DFT results

At the r2SCAN+rVV10 level, a Ru interstitial in rhombohedral bismuth(III) telluride shows a Q_Bader(Ru), q = +3 of 0.20 e, a Q_Bader(Ru), q = +2 of 0.07 e, a Q_Bader(Ru), q = +1 of 0.02 e, a Q_Bader(Ru), q = 0 of -0.03 e and a Q_Bader(Ru), q = -2 of -0.36 e.